DFT results

With r2SCAN with HSE06 band edges, we obtain for Ru on Zr's site in monoclinic ZrO2 (space group P21/c) (remark: a further charge may be stable) a lowest stable charge of -4 e.
With DFT (r2SCAN), we obtain for the phosphorus-vacancy pair (PSi–VSi) in alpha-quartz silicon dioxide (charge -3, C1 symmetry, local vibrational mode: the 2nd highest of 2 found about its light atoms, mainly a stretch of O-P, in a phonon gap) (remark: its lab check passed, but had no case like this; further local modes may be missing) an isotope shift of the harmonic wavenumber (¹⁸O in place of ¹⁶O at an O 1.59 Å from the defect's P) of -34.3 cm-1.
Calculations on the reaction Si-O + NH3 → Si-NH2 + H-O of one molecule with one Si-O bond in Si4O5N2 (amorphous) (average of 3 typical bonds) with r2SCAN+rVV10 (remark: barely checked against measurements; a learned potential made the glass; probably about 0.2 eV too low, to judge by coupled cluster on molecules; at some sites the attacked bond doesn't fully break) yield a transition-state energy (relative to the free gas and the empty glass) of 2.25 eV and an activation barrier (from the molecule's lowest state beside the bond) of 2.24 eV.
With optB88-vdW on rev-vdW-DF2 geometries, we obtain for an ordered monolayer of the thiol C2H6S (R-SH → RS* + ½ H2, R = ethyl) on bare Ag(111) (5.56 molecules per nm², 2 per cell) (remark: not checked against measurements; noisy by about 0.05 eV) a work function of the uncoated surface of 4.79 eV.
With PBE0-D3(BJ), we obtain for the gas-phase reaction TaI2 → TaI + I (remark: a ground state's spin is unsure; spin-orbit coupling is treated only roughly) a bond dissociation enthalpy at 298 K of 397.5 kJ/mol and a reaction entropy at 298 K and 1 bar of 119 J/(mol K).
Calculations on an O atom (bonded to C, and to Si of the surface) of intact adsorbed acetylacetone (enol) on bare Si(100), with buckled dimers (p(2×2)) (coverage 0.85 per nm²) with r2SCAN on r2SCAN+rVV10 geometries (remark: at best metastable, as a reacted form is lower) yield a Bader charge of O (ground state) of -1.40 e, a Bader charge of O (with the core hole, counting its charge) of -0.83 e and an adsorbate's gain of Bader electrons with the core hole (which overstates the charge transfer) of 0.24.
Calculations on the first TS in the Si-Ge bond-breaking reaction of HF2⁻(aq) with the SiGe model cluster SiH(SiH3)2-GeH3 (3 further explicit waters, etchant at 1 mol/L, associative path; at this point: Si-F forms) with B3LYP-D4/C-PCM yield a Si-Ge distance (bond to the leaving group) of 2.506 Å, a magnitude of the imaginary frequency of 38 cm-1, a Si-F distance (forming bond) of 2.040 Å and an angle between the forming bond and the bond to the leaving group of 176 degrees.
With LAK on r2SCAN geometries, we obtain for an O atom (bonded to 3 In; 2.51 Å from the defect) at an O vacancy (charge +2; the missing O was bonded to 4 In; nearest metals In at 2.3 Å, In at 2.3 Å, In at 2.6 Å, In at 2.6 Å and In at 3.3 Å) in amorphous In-Ga-Zn oxide (In:Ga:Zn = 4:2:3) (remark: such values missed their lab check; a learned potential made the glass) a quadrupole coupling C_Q of ¹⁷O of 5.79 MHz.
Calculations on the gas-phase dissociative electron attachment e⁻ + As(OEt)3 → As(OEt)2⁻ + OEt with PBE0-D3(BJ)//ωB97X-D3(BJ) (remark: not checked against measurements; a structure keeps a stray imaginary mode) yield a thermochemical threshold energy at 0 K of 2.19 eV.
Calculations on the gas-phase dissociative ionization e⁻ + GaBr3(NCMe) → GaBr3 + MeCN⁺ + 2 e⁻ (NCMe: acetonitrile) with PBE0-D3(BJ)//ωB97X-D3(BJ) (remark: not checked against measurements) yield a thermochemical threshold energy at 0 K of 12.61 eV.
With optB86b-vdW on r2SCAN geometries, we obtain for dissolved Co in Hf (space group P63/mmc) (remark: the same calculation in r2SCAN missed its lab check; this route is in doubt) an equilibrium activation energy of diffusion as an interstitial, from its most stable site of 0.59 eV.
With r2SCAN ΔSCF on r2SCAN+rVV10 geometries, we obtain for a surface O atom (bonded to 2 H and Zn; donating 2 H bonds to O; 0.5 Å above the adsorbate-free surface's top heavy atom) beside reacted acetic acid (split into C2H3O2 (on Zn) and H (on O)) on hydroxylated w-ZnO(0001) with a bridging OH coverage of 5.6 nm⁻² (adsorption density 0.92 nm⁻²) (remark: the slab has an unscreened polarization field; the slab's own field lowers the top's lines by roughly 0.2 eV against the substrate's; other products may be lower) a core-level O 1s binding energy (from the vacuum level of the adsorbate-free surface, calibrated to one measured line) of 536.31 eV, a core-level O 1s binding-energy shift (relative to the substrate's own line) of 3.04 eV and an initial-state part of the O 1s shift (relative to the substrate's own line) of 1.20 eV.
With hybrid DFT (HSE06), we obtain for an O vacancy in a stack of monoclinic HfO2(010) sandwiched between TiN(001) electrodes (4-fold Hf-coordinated site in m-HfO2, 6.9 Å from the electrode's outermost plane at interface 1, 9.4×10¹³ cm⁻²) (remark: one site in one model; not checked against measurements) a formation energy at the electrode's Fermi level (against O2 molecules) of 6.29 eV, a scavenging energy to move this site's O into the electrode (negative if favourable) (on an inner site of the electrode's N, which is pushed towards the interface or into it) of 6.66 eV, a scavenging energy to move this site's O into the electrode (negative if favourable) (in a vacancy of N that the electrode already has) of 2.28 eV and an energy to move this site's O to the nearer interface (negative if favourable) of 0.43 eV.
Calculations on a gold-on-hafnium substitution (AuHf) in hafnium zirconate (space group Pc, No. 7) (polar orthorhombic phase, Hf and Zr in alternate (001) planes, charge +1, atom: Au with 6 O at 2.00 to 2.09 Å, part of the defect) with r2SCAN ΔSCF (remark: such values missed their lab check, which had only other elements; the frozen core may make Au's shifts too large; less sure, as charge may have moved towards the hole) yield a core-level Au 4f binding-energy shift (relative to Au on Hf's site at charge -3) of 4.56 eV and a final-state (screening) part of the Au 4f shift (relative to Au on Hf's site at charge -3) of -1.29 eV.
Calculations on [Fe(NH3)(OH)(H2O)3]+ (solvent: water) (trigonal bipyramidal, quintet) with ωB97M-V/SMD//B3LYP-D4 with no outer waters yield a HOMO energy of -8.474 eV, a LUMO energy (may be a diffuse state) of 0.494 eV, a continuum solvation energy of -362.9 kJ/mol and a dipole moment (about the center of mass) of 8.77 D.
Calculations on Ti on Si's site next to a vacancy of N in β-Si3N4 (space group P63/m) (charge -2, spin 1/2, on the N site with 3 Si at a mean 1.74 Å, about Cs symmetry, nucleus: Ti with 3 N at 2.00 to 2.02 Å, part of the defect and with the most spin) with r2SCAN on HSE06 geometries (remark: not checked against measurements) yield a quadrupole coupling eQVzz/h of ⁴⁷Ti of 46.7 MHz.
Calculations on a Ga DB (As_2O back-bonded) near Al2O3/GaAs(001) with Ga termination (0.8 Å into the GaAs from interface 1, the upper cation-terminated (001) face of GaAs against Al2O3, total charge +1, reaction: Ga-H + H in a bond of the channel → bare Ga + H2) with HISS + transition-state theory with a kT/h prefactor (remark: one path at one site in one model; the bonds that change differ from those named; not checked against measurements) yield a log10 of the zero-point-corrected reverse rate per second (at 125 °C) of -1.5 and a log10 of the zero-point-corrected reverse rate per second (at 400 °C) of 4.6.
With DFT (r2SCAN), we obtain for a Ga atom (bonded to 4 O; 2.94 Å from the defect) at interstitial H (charge -1; as a hydroxyl; nearest metals Zn at 2.3 Å, Ga at 2.5 Å, Zn at 2.8 Å, Ga at 2.9 Å and Ga at 3.2 Å) in a-InGaZnO4 (remark: not checked against measurements; a learned potential made the glass; it may ionize in a larger cell; metals trap two of the electrons, and in HSE06 such forms are almost never as stable as charge +1; includes a lasting rearrangement of the glass; without the cell's charged background, about 0.2 eV higher per unit of positive charge; with the core hole its sign may differ) an initial-state Ga 1s binding-energy shift (relative to its element's mean in the defect-free film) of 0.05 eV and an initial-state Ga 1s binding-energy shift (relative to the same atom without the defect) of 0.01 eV.
With scalar-relativistic r2SCAN, we obtain for a two-atom system of uncharged Ne and Mn in free space (energetically lowest electronic state obtained) a highest occupied orbital energy (1.5 Å apart) of -4.13 eV, a highest occupied orbital energy (1.6 Å apart) of -4.05 eV, a highest occupied orbital energy (1.8 Å apart) of -3.99 eV, a highest occupied orbital energy (2 Å apart) of -4.02 eV, a highest occupied orbital energy (2.2 Å apart) of -4.11 eV and a highest occupied orbital energy (2.4 Å apart) of -4.21 eV.
With harmonic transition-state theory on optB88-vdW//rev-vdW-DF2, we obtain for SiCl2CH3* ⟶ SiClCH3* + Cl* at the Si-terminated (011) facet of IrSi (lattice constants b < a < c) (remark: the same calculation in rev-vdW-DF2 missed its lab check on barriers) a log10 of the forward rate constant in s⁻¹ (200 °C) of 12.5, a log10 of the forward rate constant in s⁻¹ (300 °C) of 12.5, a log10 of the forward rate constant in s⁻¹ (400 °C) of 12.5 and a log10 of the backward rate constant in s⁻¹ (300 °C, per site at unit coverages) of 7.6.
With RPBE//rev-vdW-DF2, we obtain for the CH2C(CH2)O/Ir(111) adsorption system (remark: the same calculation in rev-vdW-DF2 missed its lab check) a formation energy (against CH4(g), H2O(g) and H2(g)) of 3.70 eV.
With ωB97M-V//ωB97X-D3(BJ), we obtain for the gas-phase dissociative electron attachment e⁻ + HfF3(NMe2) → HfF3⁻ + NMe2 (remark: not checked against measurements) a thermochemical threshold energy at 0 K of 2.88 eV.
With hybrid DFT (HSE06), we obtain for a Si dangling bond (backed by three Si, a centre of the Pb family) near the interface of Si(110)/SiO2 system (depth in Si = 0.8 Å, relative to interface 2) (remark: one site in one model) a net spin moment (charge state -1) of 0.00 μB, a length of the Si atom's shortest bond, to Si (charge state -1) of 2.339 Å and an intrinsic atomic orbital (IAO) charge of the Si atom (charge state -1) of -0.33 e.
With hybrid DFT (HSE06), we obtain for Ga vacancy in freestanding monolayer GaS (remark: the defect holds the carrier little better than the perfect sheet does; such values missed their lab check) a transition level above valence band (+2/+1) of -0.67 eV, a transition level below conduction band (+2/+1) of 3.91 eV and a transition level relative to the vacuum level (+2/+1) of -7.45 eV.